Computed values

MgCo8 (space group I4/mmm) by r2SCAN => states at the Fermi level 0.60 per eV per atom
hexagonal Laves phase SmOs2 by r2SCAN => states at the Fermi level 0.98 per eV per atom
YMgZn10 (space group Pmmm) by r2SCAN => states at the Fermi level 0.25 per eV per atom
strontium bismuth arsenide (SrBi2As2) (space group R-3m) by r²SCAN+rVV10 => states at the Fermi level 0.30 per eV per atom
SmCdGa intermetallic (space group P-62m) by r2SCAN => states at the Fermi level 0.13 per eV per atom
Sc3ZnN (space group R-3c) by r2SCAN => states at the Fermi level 0.094 per eV per atom
titanium tin arsenide (Ti5Sn3As) (space group P6_3/mcm) by r2SCAN => states at the Fermi level 0.51 per eV per atom
MgAg3Sn intermetallic (space group Cmcm) by r2SCAN => states at the Fermi level 0.27 per eV per atom
strontium silver germanide (SrAg6Ge2) (space group P4/mmm) by r2SCAN => states at the Fermi level 0.29 per eV per atom
Gd3IrGa2AlGe2 (space group Amm2) by r2SCAN => states at the Fermi level 0.23 per eV per atom
TaNb3Mo (space group Cm) by r2SCAN => states at the Fermi level 1.07 per eV per atom
Ti6Pd5Au (space group Cmmm) by r2SCAN => states at the Fermi level 0.79 per eV per atom
Rb2AlTe3O12 (space group R-3m) by r2SCAN => states at the Fermi level 0.28 per eV per atom
iridium boride (IrB3) (space group P6_3/mmc) by r2SCAN => states at the Fermi level 0.41 per eV per atom
strontium osmium boride (Sr2Os3B5) (space group C2) by r2SCAN => states at the Fermi level 0.34 per eV per atom
NbCoGa5 intermetallic (space group P4/mmm) by r2SCAN => states at the Fermi level 0.42 per eV per atom